Computed values

formula  space group  system  method  remark  result
amorphous In-Ga oxide (In:Ga = 3:1)  -  In atom (bonded to 5 O and 1 H; to 6 O without the defect; 2.17 Å from the defect) at an O vacancy holding two H (charge +2; as one H on metal and a hydroxyl; the missing O was bonded to 3 In and 1 Ga; nearest metals Ga at 2.0 Å, In at 2.1 Å, In at 2.2 Å, In at 2.4 Å and In at 3.6 Å)  HSE06 on r2SCAN geometries  such values missed their lab check, which had only other elements; a learned potential made the glass  ¹¹⁵In quadrupolar coupling constant C_Q 226 MHz
c-In₂O₃  -  Fe substitutional on In (FeIn), In site of S₆ symmetry, q = +2, 3 unpaired electrons  PBEsol (partly with r2SCAN force constants) + T-matrix  not checked against measurements; the defect's scattering is probably a little low; a charged defect's resonance can depend on the cell's size; leaves out scattering by the defect's spin or reorientation; the change in the bonds probably reaches beyond the atoms calculated  lowest resonance frequency in phonon scattering from the phase shifts, including broad resonances 2.9 THz
a free-standing (110) film of 6 cation layers cut from rutile (P42/mnm) TiO2  -  2×1 cell, bare, doped with 1 N for O and 1 F for O per 38 Å² cell, dopants in the outermost cation layer  r2SCAN+rVV10  not checked against measurements  average bond-vector distortion on doping, cation layer 1 counted from the dopant side 0.12 angstrom; average bond-vector distortion on doping, cation layer 2 counted from the dopant side 0.10 angstrom; average bond-vector distortion on doping, cation layer 3 counted from the dopant side 0.06 angstrom; average bond-vector distortion on doping, cation layer 4 counted from the dopant side 0.03 angstrom; average bond-vector distortion on doping, cation layer 5 counted from the dopant side 0.01 angstrom; average bond-vector distortion on doping, cation layer 6 counted from the dopant side 0.01 angstrom
gas-phase reaction ScH₂Cl + H₂ → ScH₃ + HCl  -  -  ωB97X-D3(BJ)  -  d(Sc–H) of the new bond in the first product 1.82 angstrom; Sc-H Mayer BO (bond formed, product 1) 0.96; q_Hirshfeld(Sc) in product 1 0.73 e; H-Cl distance (new bond, second product) 1.28 angstrom; Mayer's bond order for the new hydrogen-chlorine bond in the second-listed product 0.99
splitting of the Si–F bond in Si(SiH₃)₃–F (a cluster mimicking Si after halogen-based etching) by molecular water under aqueous conditions  -  no additional explicit H2O molecules, 1 mol/L etchant, direct route without an adduct  ωB97M-V/C-PCM//B3LYP-D4  this method missed its lab check; the change with temperature is unreliable  log10 of the Eyring rate constant per bond (s⁻¹) in pure water at 80 °C -7.3; log10 of the Eyring rate constant per bond (s⁻¹) in pure water at 160 °C -4.4
cubic Y₂O₃  -  Ge–H complex (Ge_Y–Hᵢ), charge -1, spin 1/2, on the Y site with 6 O at a mean 2.28 Å, about C1 symmetry, nucleus: Y with 6 O at 2.13 to 2.37 Å, 3.42 Å from the atom with the most spin  HSE06  this charge is never the stable one; the isotropic part lacks core polarization  ⁸⁹Y HFC principal value (smallest in magnitude) -2.77 MHz; ⁸⁹Y principal hyperfine coupling constant (intermediate in magnitude) -3.03 MHz; ⁸⁹Y principal hyperfine coupling constant (largest in magnitude) -6.24 MHz
O on C's site with added H near the interface of nitrided SiO2 on the polar faces of 4H-SiC  -  3.3 Å inside 4H-SiC at interface 1 with nitrided SiO₂ (Si face, (0001))  HSE06  one site in one model; not checked against measurements  ΔE_pass (molecular H₂ reference, EF at 4H-SiC midgap, negative if exothermic) 0.23 eV
amorphous In-Zn-O with In:Zn = 2:1  -  In atom (bonded to 6 O; 3.32 Å from the defect) at interstitial H (charge -1; as H on metal; nearest metals Zn at 1.6 Å, Zn at 1.8 Å, Zn at 2.9 Å, In at 2.9 Å and In at 3.1 Å)  LAK on r2SCAN geometries  such values missed their lab check, which had only other elements; a learned potential made the glass; usually not the lowest form at this charge  ¹¹⁵In quadrupolar coupling constant C_Q -184 MHz
zinc-blende ZnSe  F-43m  Au on Zn's site, net spin 1 μB at charge 0 and 0 μB at charge -1  HSE06  such values missed their lab check  emission FWHM at 0 K for electron capture in charge state 0 0.14 eV; emission FWHM at 0 K for hole capture in charge state -1 0.13 eV
pristine (110) surface of rutile GeO₂  -  ordered monolayer of the carboxylic acid C13H26O2 (R-COOH → RCOO* + H*, R = dodecyl, H* on a surface anion), areal density 2.8 nm⁻², 1-molecule supercell  rev-vdW-DF2  sensitive to the slab's thickness  number of gauche defects in the tails 0 per cell; number of adsorbate–surface bonds averaged over the molecules 2 per molecule; average O(molecule)–Ge(surface) bond distance 2.02 angstrom
reaction MoHCp(CO)3* → MoH(cyclo[CCHCHCHCH])(CO)3* + H* on Mo(110) precovered with 9.1 CO per nm²  -  surface cell area 1.75 nm²  rev-vdW-DF2  this method missed its lab check on clean surfaces' barriers; the barrier may be too high, as the path starts above the reactants' lowest state; a lower path, on which other bonds change too, may exist; it binds differently on the clean surface  TS energy shift, covered minus clean surface, gas-referenced 2.46 eV
titanium-doped Hf₀.₂₅Zr₀.₇₅O₂ in the polar Pca2_1 phase, Ti on 3.12% of cation sites  -  zero stress, single Zr₂₄Hf₇TiO₆₄ SQS, single domain, axis 1 ∥ long axis, axis 3 ∥ P (fluorite reference)  LDA  not checked against measurements  piezoelectric coefficient d33 -3.2 pm/V; piezoelectric coefficient d31 -1.5 pm/V; piezoelectric coefficient d32 -2.7 pm/V; piezoelectric coefficient d15 -2.6 pm/V; piezoelectric coefficient d24 9.0 pm/V; piezoelectric strain coefficient d33,f of a laterally clamped film, along c -4.65 pm/V
transition state of the gas-phase protolysis Ta((CH3)3CN)(N(CH3)2)3 + CH3OH → Ta((CH3)3CN)(N(CH3)2)2(CH3O) + HN(CH3)2  -  singlet PES  ωB97X-D3(BJ)  -  breaking tantalum–nitrogen bond distance 2.17 angstrom; MBO(Ta–N) for the breaking bond 0.69; breaking hydrogen–oxygen bond distance 1.13 angstrom; MBO(H–O) for the breaking bond 0.60; forming Ta–O bond length 2.38 angstrom; MBO(Ta···O) for the bond being formed 0.34
GaN  -  Li–S complex (LiGa–SN), total magnetization (μB): 2 for q = +1, 1 for q = 0  DD-r2SCAN + one-dimensional multiphonon theory with HSE06 coupling  from an extrapolated curve; such values missed their lab check badly, and real capture can be far faster  hole capture cross section by direct multiphonon emission at 300 K for the defect in charge state 0 2.4e-14 cm²
pristine Co(0001)  -  ordered monolayer of the carboxylic acid C7H5F9O2 (R-COOH → RCOO* + ½ H2, R = 1H,1H,2H,2H-perfluorohexyl), areal density 2.72 nm⁻², 1-molecule supercell  r2SCAN+rVV10 on rev-vdW-DF2 geometries  this kind of calculation missed its lab check; such changes were mostly too negative  coating-induced work function change -0.70 eV
SiH₂Cl₂* → SiHCl₂* + H* on the Si-terminated NiSi₂(111) surface with 5.2 CH₂CHCH₂/nm² preadsorbed  -  surface cell area 1.15 nm²  harmonic transition-state theory on rev-vdW-DF2  this method missed its lab check on clean surfaces' barriers; the layer has a lower arrangement that the search missed; the barrier may be too high, as the path starts above the reactants' lowest state; the surface itself rearranges; the layer rearranges into a higher form than its reference, and a lower one may exist; the search may have missed a lower arrangement of the layer  log10 of the reactive sticking coefficient at 300 °C, neglecting site blocking by the layer -16.3
amorphous Ga-Zn-O with Ga:Zn = 2:1  -  O atom (bonded to 2 Ga and 1 Zn; 2.78 Å from the defect) at interstitial H (charge -1; as H on metal; nearest metals Ga at 1.6 Å, Zn at 2.1 Å, Zn at 2.8 Å, Ga at 2.9 Å and Zn at 3.5 Å)  r2SCAN  such values missed their lab check; a learned potential made the glass; usually not the lowest form at this charge; includes a lasting rearrangement of the glass  nuclear quadrupole coupling constant C_Q of ¹⁷O 5.64 MHz; electric field gradient asymmetry parameter 0.08
Ir  Fm3̄m  cleavage along a (111) plane doped with Bi at Ir sites, bismuth sheet concentration 3.91/nm², equivalent to 1 in every 4 primitive planar cells, neutral supercell, split at an interlayer distance of 2.22 Å  r2SCAN+rVV10 on r2SCAN geometries  the same calculation in r2SCAN missed its lab check  relaxed ΔW_sep per Bi atom (bulk-to-surface E_seg, negative if embrittling) -3.63 eV; change in relaxed work of separation ΔW_sep/W_sep,0 relative to the pure crystal -38.5 %
W₂C  P3̄1m  Bi substitutional on C (BiC), most favorable crystallographically distinct site  RPBE on r2SCAN geometries  not checked against measurements  Bi impurity formation energy, referenced to bulk Bi and diamond 9.29 eV
stepped V(110) surface with a single Zn adatom at a close-packed step  -  -  RPBE  the same calculation in r2SCAN+rVV10 missed its lab check on barriers  Ehrlich–Schwöbel barrier via hopping (saddle-point energy at the step minus that on the terrace) 0.433 eV; ES barrier for descent by exchange, E_saddle(step) − E_saddle(terrace) 0.505 eV
TS3 for Mo–O cleavage by H₃PO₄ in the MoO₃ cluster model MoO₂(OH)-OMoO₂OH in aqueous solution  -  2 further explicit waters, etchant at 1 mol/L, a path on which the metal first binds the new group; at this point: Mo-O breaks  ωB97M-V/SMD//B3LYP-D4  -  intrinsic atomic orbital partial charge on the central molybdenum atom 1.97 e; IAO charge on the leaving O -0.79 e
CH₃CH₂I(a) → C₂H₅(a) + I(a) on the Ru(0001) surface with a preadsorbed iodine density of 4.9 atoms/nm²  -  surface cell area 1.02 nm²  RPBE//rev-vdW-DF2  further bonds break past the saddle; the reactant is unbound in this method, so this means little  activation barrier relative to the adsorbed reactant 0.61 eV
B migration toward the surface in a ferromagnetic Ni(100) slab  -  absorbed B (up to 2.15 Å deep) to adsorbed, each in its lowest-energy site, 1.8 atoms/nm²  rev-vdW-DF2  not checked against measurements; a host atom moved far off its site  overall energy barrier without zero-point correction 0.53 eV; ΔZPE‡ -0.02 eV; pre-exponential factor at 300 °C 7.7e+12 s⁻¹
monoclinic HfO2(010) between TiN(001) electrodes  -  N atom (bonded to 5 Ti at 2.04 to 2.08 Å; 2.2 Å from the defect's centre; 4.2 Å into the electrode from the electrode's other outer plane) at a Ti vacancy (4.2 Å into the electrode from the electrode's outer plane) in a stack  r2SCAN  one small model of the interface; the stack has a lower, rebuilt form  Bader atomic charge QB(N) in the electronic ground state -1.69 e